First-principles data

Co-Pt-Ni compound Co5Pt4Ni4 in I4/m, No. 87, (100) facet, t_film = 9.2 Å / r2SCAN meta-GGA / work function 4.8 eV
zirconium iridium silicide (ZrIrSi), thin (100)-oriented layer, roughly 13 Å in thickness, outermost Si sites occupied by Ge / HSE06 hybrid DFT / work function 4.7 eV